Computed values

Mo (space group Im-3m, no. 229), substitutional-interstitial Ti-N pair (Ti on the Mo site), 108-site supercell, pair separation 2.15 Å, 4 common host neighbors, N coordinated by 5 Mo by PBEsol on rescaled r2SCAN geometries (remark: not checked against measurements; the interaction reaches far, so further shells and periodic images may matter) => E_bind (> 0 attractive, < 0 repulsive) 0.408 eV
cyclo[CH(SiCl)CHCHCHCH]* → cyclo[CH(Si)CHCHCHCH]* + Cl* on Si-terminated PtSi(011) (b < a < c) by r2SCAN+rVV10//rev-vdW-DF2 (remark: the same calculation in rev-vdW-DF2 missed its lab check; only an estimate, as no saddle converged) => activation energy (E_a) relative to the adsorbed reactant state 0.56 eV